## Sc₄O (P2/m, monoclinic)
DFT (r2SCAN) results
heat of formation: -1.26 eV atom⁻¹

## Zn₃TeS₂(101) slab (Cc, monoclinic)
DFT (r2SCAN) results
surface formation energy: 0.41 J/m^2

## InNbO3 (R-3)
r²SCAN+rVV10 results
heat of formation: -2.31 eV atom⁻¹

## CaMg4Au2 (P42/mnm), interstitial F
DFT (r2SCAN) results
interstitial fluorine binding energy: 4.79 eV
relaxation volume Ω_rel of an interstitial fluorine atom: 6.3 Å³
M_tot(host cell + one F atom) − M_tot(host cell): 0.00 μB

## tetragonal lanthanum vanadate(100) slab
DFT (r2SCAN) results
semilocal ionization energy: 7.60 eV
depth of the conduction band minimum below the vacuum level in semilocal DFT: 4.15 eV

## Ba2SrWO6 (C2/m), (11-1) surface
HSE06, as a correction to r²SCAN+rVV10 results
remark: from the mean of two faces 1.2 eV apart; about 0.9 eV more on a face of like energy
HSE06 ionisation potential (IP): 5.61 eV
EA (HSE06): 1.28 eV

## Tl₂P₂S₆ (Immm, orthorhombic)
DFT (r2SCAN) results
calculated band-gap energy: 2.02 eV

## LuBi(BO₃)₂ (R3̄, rhombohedral)
hybrid DFT (HSE06) results
calculated smallest direct gap: 5.41 eV
bandgap calculated with spin–orbit coupling (SOC): 4.36 eV